Within GGA-PBEsol, a neutral O vacancy (VO) in tetragonal beryllium sulfate (30-atom cell, from the pure elements) (remark: doubtful: it includes the strain energy of another functional's geometry) is found to have a formation enthalpy of 3.04 eV.
Neutral Cu in an interstitial position (Cu_i) in Ge2Sc2Te5 (P-3m1, No. 164) (36-atom cell, from the pure elements) was studied in LDA (remark: doubtful: it includes the strain energy of another functional's geometry), where its formation enthalpy equals 0.89 eV.
A neutral Mg vacancy (site 1 of 2) in CaMg3H8 (Immm) (24-atom cell, from the pure elements) was studied in GGA-PBE (remark: doubtful: it includes the strain energy of another functional's geometry), where its formation enthalpy equals 5.00 eV.
A neutral Mn vacancy (VMn) in L12 MnNi3 (Pm-3m, No. 221) (32-atom cell, Ni-rich) was studied in GGA-PBE, where its formation enthalpy equals 1.75 eV.
A neutral Y-on-In antisite in YInGa2O6 (R3) (40-atom cell, from the pure elements) was studied in GGA-PBEsol (remark: doubtful: it includes the strain energy of another functional's geometry), where its formation enthalpy equals -4.61 eV.
A neutral O vacancy (VO) (next to 2 Hf and 1 Zr) in Hf2ZrTiO8 (hafnium zirconium titanium oxide) (Cmmm, No. 65) (24-atom cell, from the pure elements) was studied in GGA-PBEsol, where its formation enthalpy equals 6.80 eV.
A neutral La vacancy in La2C3 (I-43d) (40-atom cell, La-rich) was studied in PET-OMat-S (machine-learned potential), where its formation enthalpy equals 2.15 eV.
Within PBE+D3(BJ), a neutral W-on-Mo antisite defect (WMo) (site 1 of 3) in WMo3Se8 (tungsten molybdenum selenide) (Pmm2, No. 25) (24-atom cell, from the pure elements) is found to have a formation enthalpy of 0.36 eV.
A neutral Bi-on-Te antisite defect (BiTe) (next to 1 Bi and 2 Sb) in Bi3Sb3Se4Te5 (P1, No. 1) (30-atom cell, from the pure elements) was studied in PET-OMAD-S+D3(BJ) (machine-learned potential), where its formation enthalpy equals 0.36 eV.
Within r²SCAN, neutral Li in an interstitial position (Li_i) in Ge6SiSn3 (Cm, No. 8) (30-atom cell, from the pure elements) (remark: doubtful: it includes the strain energy of another functional's geometry) is found to have a formation enthalpy of -0.13 eV.
Within r²SCAN, a neutral Si vacancy (VSi) (next to 2 Ge, 3 Mo, 3 Si and 2 W) in Ge2MoSi4W2 (Fmm2, No. 42) (27-atom cell, from the pure elements) is found to have a formation enthalpy of 2.44 eV.
A neutral Ni vacancy (VNi) in CoNiSi4 (cobalt nickel silicide) (P4/mmm, No. 123) (under -2% of biaxial strain in the (001) plane, 24-atom cell, from the pure elements) was studied in RPBE (remark: doubtful: it includes the strain energy of another functional's geometry), where its formation enthalpy equals 2.14 eV.
The neutral O self-interstitial (O_i) in LaY3O6 (lanthanum yttrium oxide) (P3m1, No. 156) (30-atom cell, from the pure elements) was studied in r²SCAN+rVV10, where its formation enthalpy equals 0.55 eV.
A neutral Si vacancy (VSi) (site 1 of 2) in HfO8Si2Zr (I-4m2, No. 119) (36-atom cell, from the pure elements) was studied in r²SCAN+rVV10 (remark: doubtful: it includes the strain energy of another functional's geometry), where its formation enthalpy equals 15.87 eV.
Within r²SCAN, a neutral P vacancy (VP) in GaP (gallium phosphide) (R-3m, No. 166) (under +0.75% of biaxial strain in the (0001) plane, 28-atom cell, P-rich) (remark: doubtful: it includes the strain energy of another functional's geometry) is found to have a formation enthalpy of 2.91 eV.
A neutral Cu interstitial in MgMnS2 (Pm) (32-atom cell, from the pure elements) was studied in LDA (remark: doubtful: it includes the strain energy of another functional's geometry), where its formation enthalpy equals 0.89 eV.
The neutral Sb self-interstitial (Sb_i) in pyrite-type palladium diantimonide (24-atom cell, Pd-rich) was studied in optB88-vdW (remark: doubtful: it includes the strain energy of another functional's geometry), where its formation enthalpy equals 5.04 eV.
Within MS2, a neutral Al vacancy (VAl) in intermetallic RuCoNiAl (F-43m, No. 216) (32-atom cell, from the pure elements) (remark: doubtful: it includes the strain energy of another functional's geometry) is found to have a formation enthalpy of 3.61 eV.
Within r²SCAN, the neutral Sb self-interstitial (Sb_i) in InGa2AlSb4 (indium gallium aluminum antimonide) (R3m, No. 160) (32-atom cell, from the pure elements) (remark: doubtful) is found to have a formation enthalpy of 3.35 eV.
Within LDA, a neutral O vacancy in RuO2 (P42/mnm) (24-atom cell, Ru-rich) (remark: doubtful: it includes the strain energy of another functional's geometry) is found to have a formation enthalpy of 2.40 eV.
Within GGA-PBE, a neutral Ge vacancy in GeSi7 (P-43m) (32-atom cell, Ge-rich) is found to have a formation enthalpy of 3.64 eV.
A neutral Hf-on-Sr antisite defect (HfSr) in Sr2HfO4 (strontium hafnium oxide) (P4_2/ncm, No. 138) (28-atom cell, from the pure elements) was studied in MACE-MPA-0+D3(BJ) (machine-learned potential), where its formation enthalpy equals 1.64 eV.
Within GGA-PBE, a neutral In-on-Mg antisite defect (InMg) (next to 2 In and 10 Mg) in intermetallic Mg5In (P-62m, No. 189) (36-atom cell, Mg-rich) (remark: doubtful: it includes the strain energy of another functional's geometry) is found to have a formation enthalpy of 0.17 eV.
A neutral In vacancy (VIn) in AlIn2GaO6 (aluminum indium gallium oxide) (P-6m2, No. 187) (40-atom cell, from the pure elements) was studied in r²SCAN (remark: doubtful: it includes the strain energy of another functional's geometry), where its formation enthalpy equals 9.72 eV.
Within r²SCAN, a neutral P vacancy (VP) in BaPtP (barium platinum phosphide) (P2_13, No. 198) (24-atom cell, from the pure elements) (remark: doubtful: it includes the strain energy of another functional's geometry) is found to have a formation enthalpy of 2.86 eV.
A neutral Ga vacancy (VGa) (next to 3 As and 1 Sb) in As2Ga4PSb (Pm, No. 6) (under -2.4% of biaxial strain in the (001) plane (on the ordered crystal's own axes), 32-atom cell, from the pure elements) was studied in GGA-PBE, where its formation enthalpy equals 2.34 eV.
Within PET-MAD-S 1.6 (machine-learned potential), a neutral As-on-Sb antisite in In3AsSb2 (Cm) (under +2.25% of biaxial strain in the (001) plane, 30-atom cell, from the pure elements) is found to have a formation enthalpy of -0.14 eV.
A neutral N vacancy (VN) (site 8 of 8) in GeN8Si5 (Pm, No. 6) (28-atom cell, from the pure elements) was studied in MACE-MPA-0+D3(BJ) (machine-learned potential), where its formation enthalpy equals 3.98 eV.
Within optB86b-vdW, a neutral Ga vacancy (site 2 of 3) in Ga3AlO6 (Cm) (40-atom cell, from the pure elements) (remark: doubtful: it includes the strain energy of another functional's geometry) is found to have a formation enthalpy of 9.38 eV.
A neutral Fe vacancy (VFe) in intermetallic MnFeNi (P3m1, No. 156) (27-atom cell, from the pure elements) was studied in MACE-MPA-0 (machine-learned potential), where its formation enthalpy equals 1.48 eV.
A neutral Al-on-Mo antisite in MoAl5 (P6322) (48-atom cell, Mo-rich) was studied in PET-OMat-S (machine-learned potential), where its formation enthalpy equals 2.70 eV.
A neutral As vacancy (site 2 of 4) in In4AlPAs4 (Cm) (30-atom cell, from the pure elements) was studied in PET-OMat-S+D3(BJ) (machine-learned potential), where its formation enthalpy equals 2.22 eV.